First-principles data

r2SCAN+rVV10 gives the reaction HfCp(NMe2)3 → Hf(C5H5)(NMe2)2* + NMe2* (HfCp(NMe2)3 = (cyclopentadienyl)tris(dimethylamido)hafnium) at a full inhibitor layer of C6H6 (bound by C6H6 → C6H6*; 2.5 per nm²) on clean ruthenium (0001) surface (1.57 nm² supercell) (remark: not checked against measurements; the inhibitors move aside, over an unknown barrier) a reaction energy to the adsorbed products, relative to the separated reactants of 1.65 eV.
PBE0-D3(BJ)//ωB97X-D3(BJ) gives the gas-phase dissociative ionization e⁻ + Re(OH)2 → Re(OH)⁺ + OH + 2 e⁻ (remark: not checked against measurements; includes a large, rough spin-orbit shift; a ground state's spin is unsure) a thermochemical threshold at 0 K of 12.10 eV.